[a collision-limit estimate on r²SCAN-D4//PBE0-D3(BJ)] gas-phase reaction CF3I → CF2I + F (remark: not checked against measurements): log10 of the upper-bound first-order rate constant (s⁻¹) in the high-pressure limit at 200 °C = -35.1, log10 of the upper-bound first-order rate constant (s⁻¹) in the high-pressure limit at 300 °C = -25.8, log10 of the upper-bound first-order rate constant (s⁻¹) in the high-pressure limit at 400 °C = -19.3
[DFT-r2SCAN] a-In–Ga–Zn–O with cation ratio In:Ga:Zn = 1:1:2, O atom (bonded to 1 In, 2 Ga and 1 Zn; 3.08 Å from the defect) at an O vacancy holding one H (charge +1; as H on metal; the missing O was bonded to 1 In and 2 Zn; nearest metals Zn at 1.8 Å, In at 2.0 Å, Zn at 2.8 Å, Zn at 2.9 Å and Zn at 3.0 Å) (remark: not checked against measurements; a learned potential made the glass; without the cell's charged background, about 0.2 eV higher per unit of positive charge; with the core hole its sign may differ): initial-state oxygen 1s core-electron binding energy minus its mean value in the film without defects = 0.20 eV, defect-induced initial-state shift in the O 1s binding energy of the same atom = -0.14 eV
[transition-state theory on r²SCAN+rVV10] bare W(110) surface, reaction MoOCl4 → MoOCl3* + Cl* at a full inhibitor layer of ethanol (bound by EtOH → C2H5O* + ½ H2; 6.7 per nm²), 1.48 nm² supercell, gas pressure 10 Pa (remark: not checked against measurements; each molecule is taken to wait as the bound ion; from a constrained structure, not a true saddle; the adsorbed precursor is ionized, so this holds only at about one per cell; the top may be a constrained point on the way into the layer; with estimated vibrations): log10 of the prefactor of the reaction from the adsorbed state in s⁻¹ at 400 °C = 12.2, log k (base 10, k in s⁻¹) for the surface reaction from the adsorbed state at 400 °C = -1.0
[optB88-vdW//rev-vdW-DF2] the reaction Al(acac)* → Al* + acac* on Ir(111), acac: acetylacetonate (remark: this method puts whole depositions too far uphill): reaction energy with each species adsorbed separately = 1.68 eV
[r²SCAN on HSE06 geometries] beta-Si₃N₄, complex formed by a vacant nitrogen site and a carbon atom occupying a nitrogen lattice site, charge -1, spin 1/2, on the N site with 3 Si at a mean 1.73 Å and the N site with 3 Si at a mean 1.74 Å, about Cs symmetry, nucleus: N with 3 Si at 1.72 to 1.75 Å, 1.75 Å from the atom with the most spin, mean of 2 alike (remark: in a test radical the isotropic part was over 25% off the all-electron value): a_iso(¹⁴N) = 14.4 MHz, dipolar hyperfine coupling T of ¹⁴N (A∥ = A_iso + 2T) = 1.87 MHz
[HSE06-D3(BJ)//r²SCAN+rVV10] amorphous SiO₂ slab terminated with OH at an areal density of 4.1 nm⁻², etch step (*O)3SiF + HCOOH(g) → (*O)2SiF(OCHO) + *OH (HCOOH breaking the Si-O back bond), site: Si, initial bonds: F 1.59 Å, O 1.60 Å, O 1.61 Å, O 1.63 Å, bond broken: 1.63 Å, cell area: 1.45 nm² (remark: one patch of a glass that a learned potential made; one site of one small amorphous model; the reference surface relaxed to a lower form; the surface is metastable, as it has a lower form): calculated energy gap Eg of the thin slab with its surface states prior to the reaction = 7.55 eV, vacuum-referenced highest occupied eigenvalue of the slab prior to the step = -9.38 eV, LUMO level of the slab before the etch step (E_vac = 0) = -1.84 eV, calculated HOMO–LUMO gap of the thin slab at the transition state, including surface states = 7.45 eV, calculated band gap of the thin slab with adsorbed products, including surface states = 7.10 eV
[ωB97M(2)//PBE0-D3(BJ)] gas-phase reaction [B(NHtBu)3]2 → 2 B(NHtBu)3 (remark: not checked against measurements; a species has a lower, rearranged form; the dimer is a loose pair): dissociation enthalpy ΔH at 298 K = 27.6 kJ/mol
[ωB97M-V//ωB97X-D3(BJ)] abstraction RhCl(CO)₂(g) + SiCl₃(g) → Rh(CO)₂(g) + SiCl₄(g) (remark: this method missed its lab check on activation energies; the saddle lies below the separated products; part of the path wasn't followed, so the barrier may be higher): transition-state enthalpy at 298 K (relative to the separated reactants, doublet path) = -131.4 kJ/mol